Simulation summary

PBEsol predicts that a substitutional lead impurity at the gallium site in GaAlO3 (R32, rhombohedral) (sublattice concentration 1/8) has a lattice constant a of 4.966 Å, a lattice constant c of 13.31 Å, a mean distance from the doped site to its 6 nearest neighbours of 2.266 Å and a change in volume per atom of 3.572 %.
PBE gives a substitutional tin impurity at the arsenic site (site 2 of 3) in ordered InP0.25As0.75 (Cmm2, orthorhombic) (doped with 8.33% tin) a lattice constant a of 8.689 Å, a lattice constant b of 17.44 Å, a lattice constant c of 6.171 Å, a mean distance from the doped site to its 4 nearest neighbours of 2.793 Å and a change in volume per atom of 1.486 %.
PBE gives In substituting for Tl in Tl (P63/mmc) (under -1% of biaxial strain in the (0001) plane, 1 in 36) a lattice constant a of 3.581 Å, a lattice constant c of 5.629 Å, a mean distance from the doped site to its 12 nearest neighbours of 3.514 Å and a change in volume per atom of -0.097 %.
Experimentally, Ge2Sb2Te5 (phase not stated) has a density of 6.15 g/cm³ (approximate). PBEsol gives Ge2Sb2Te5 (Cm, monoclinic) a lattice constant a of 13.36 Å, a lattice constant b of 6.010 Å, a lattice constant c of 9.436 Å, a density of 6.333 g/cm³, a mean distance to the nearest neighbour of 2.849 Å and a β of the conventional cell of 134.7 °.
PBE+D3(BJ) predicts that Pb substituting for In (site 1 of 3) in In3GaSe2S2 (P3m1) (16.7% Pb) has a lattice constant a of 3.885 Å, a lattice constant c of 16.23 Å, a mean distance from the doped site to its 4 nearest neighbours of 2.890 Å and a change in volume per atom of -0.487 %.
PBEsol gives a 2D sheet of AlBN2 a lattice constant a of 2.848 Å, a mean distance to the nearest neighbour of 1.535 Å, a height between the outermost atoms of 0.000 Å, a mean distance from B to its 3 nearest neighbours of 1.507 Å and a mean distance from Al to its 3 nearest neighbours of 1.759 Å.
PBE gives Mg6CdIn (P4/mmm, tetragonal) a lattice constant a of 4.480 Å, a lattice constant c of 8.970 Å, a density of 3.441 g/cm³, a mean distance to the nearest neighbour of 3.158 Å and a mean distance from Cd to its 12 nearest neighbours of 3.159 Å.
PBE predicts that a substitutional antimony impurity at the silicon site (site 3 of 5) in SnSi5 (P3m1, trigonal) (sublattice concentration 1/20) has a lattice constant a of 4.055 Å, a lattice constant c of 9.816 Å, a mean distance from the doped site to its 4 nearest neighbours of 2.634 Å and a change in volume per atom of 2.418 %.
PBEsol gives a substitutional cobalt impurity at the copper site in sulvanite-type Cu3TaS4 (sublattice concentration 1/12) a lattice constant a of 5.429 Å, a mean distance from the doped site to its 4 nearest neighbours of 2.256 Å and a change in volume per atom of -0.629 %.
PBEsol predicts that a substitutional gallium impurity at the silicon site (4-fold site) in Si2CGe (Pmn2_1, orthorhombic) (sublattice concentration 1/16) has a lattice constant a of 3.125 Å, a lattice constant b of 7.460 Å, a lattice constant c of 4.953 Å, a mean distance from the doped site to its nearest neighbour of 2.053 Å and a change in volume per atom of -2.107 %.
r2SCAN gives a substitutional copper impurity at the zinc site (site 1 of 2) in MgZn2O3 (P3m1, trigonal) (sublattice concentration 1/8) a lattice constant a of 3.220 Å, a lattice constant c of 7.896 Å, a mean distance from the doped site to its 4 nearest neighbours of 1.987 Å and a change in volume per atom of -0.195 %.
PBEsol gives half-Heusler HfPtGe a lattice constant a of 6.106 Å, a density of 13.02 g/cm³, a mean distance to the nearest neighbour of 2.644 Å and a shortest distance between two atoms of 2.644 Å.
PBE gives dhcp Pd (at a (0001) biaxial strain of +1%) a lattice constant a of 2.807 Å and a lattice constant c of 9.104 Å.
PBE gives a substitutional zirconium impurity at the tantalum site (next to 4 Cd, 4 Sc and 4 Ta) in Sc3Ta3Cd2 (P-4m2, tetragonal) (sublattice concentration 1/12) a lattice constant a of 4.354 Å, a lattice constant c of 8.588 Å, a mean distance from the doped site to its 12 nearest neighbours of 3.047 Å and a change in volume per atom of 0.743 %.
LDA predicts that Sb substituting for S in Au3TaS2Te2 (Cmm2) (under -0.8% of biaxial strain in the (010) plane (on the ordered crystal's own axes), 1 in 8) has a lattice constant a of 8.106 Å, a lattice constant b of 8.767 Å, a lattice constant c of 5.881 Å, a mean distance from the doped site to its 4 nearest neighbours of 2.673 Å and a change in volume per atom of 0.161 %.
r2SCAN predicts that a substitutional sodium impurity at the potassium site in O3-KCrS2 (sublattice concentration 1/7) has a lattice constant a of 3.640 Å, a lattice constant c of 21.02 Å, a mean distance from the doped site to its 6 nearest neighbours of 3.030 Å and a change in volume per atom of -1.504 %.